{"formula": "Eu2HoTaO6", "sg": "No. 14", "xc": "r2SCAN", "elastic constant (C11) [GPa]": 245, "elastic constant (C12) [GPa]": 130, "elastic constant (C13) [GPa]": 93.5, "elastic constant (C22) [GPa]": 258, "elastic constant (C23) [GPa]": 88.0, "elastic constant (C33) [GPa]": 280}
{"formula": "NaSrP3O9", "sg": "No. 2", "xc": "r2SCAN", "elastic constant (C45) [GPa]": 1.9, "elastic constant (C46) [GPa]": 4.4, "elastic constant (C56) [GPa]": -0.5}
{"formula": "TaMoB2", "sg": "No. 38", "xc": "r2SCAN", "elastic constant (C44) [GPa]": 237, "elastic constant (C55) [GPa]": 199, "elastic constant (C66) [GPa]": 255}
{"formula": "Sr5SnGe2", "sg": "No. 140", "xc": "r2SCAN", "elastic constant (C11) [GPa]": 64.1, "elastic constant (C12) [GPa]": 20.5, "elastic constant (C13) [GPa]": 19.4, "elastic constant (C33) [GPa]": 49.5, "elastic constant (C44) [GPa]": 26.1, "elastic constant (C66) [GPa]": 34.1}
{"formula": "Sc4PtIn12", "sg": "Im-3m", "xc": "r2SCAN", "elastic constant (C11) [GPa]": 120, "elastic constant (C12) [GPa]": 48.1, "elastic constant (C44) [GPa]": 27.4}
{"formula": "Tutton salt Rb2Ni(SeO4)2·6H2O", "xc": "r²SCAN+U", "elastic constant (C11) [GPa]": 37.4, "elastic constant (C12) [GPa]": 19.4, "elastic constant (C13) [GPa]": 23.3, "elastic constant (C22) [GPa]": 45.1, "elastic constant (C23) [GPa]": 15.8, "elastic constant (C33) [GPa]": 44.7}
{"formula": "Zr2TaGe2", "sg": "No. 127", "xc": "r2SCAN", "elastic constant (C11) [GPa]": 300, "elastic constant (C12) [GPa]": 93.8, "elastic constant (C13) [GPa]": 98.4, "elastic constant (C33) [GPa]": 232, "elastic constant (C44) [GPa]": 117, "elastic constant (C66) [GPa]": 95.3}
{"formula": "C12H12FeO6", "sg": "No. 14", "xc": "r²SCAN+rVV10", "elastic constant (C46) [GPa]": -8.0}
{"formula": "CsSrVO4", "sg": "P21/m", "xc": "r2SCAN", "remark": "elastically unstable", "elastic constant (C11) [GPa]": 75.2, "elastic constant (C12) [GPa]": 14.5, "elastic constant (C13) [GPa]": 16.5, "elastic constant (C22) [GPa]": 41.1, "elastic constant (C23) [GPa]": 15.6, "elastic constant (C33) [GPa]": 46.1}
{"formula": "Li2CdGeS4", "sg": "Pmn21", "xc": "r2SCAN", "elastic constant (C11) [GPa]": 82.4, "elastic constant (C12) [GPa]": 31.5, "elastic constant (C13) [GPa]": 27.0, "elastic constant (C22) [GPa]": 58.5, "elastic constant (C23) [GPa]": 25.0, "elastic constant (C33) [GPa]": 77.5}
{"formula": "SrZrSi2O7", "sg": "P21/c", "xc": "r2SCAN", "elastic constant (C46) [GPa]": -11.1}
{"formula": "C12H10N4", "sg": "No. 14", "xc": "r²SCAN+rVV10", "elastic constant (C11) [GPa]": 16.9, "elastic constant (C12) [GPa]": 6.8, "elastic constant (C13) [GPa]": 8.0, "elastic constant (C22) [GPa]": 21.5, "elastic constant (C23) [GPa]": 16.0, "elastic constant (C33) [GPa]": 43.0}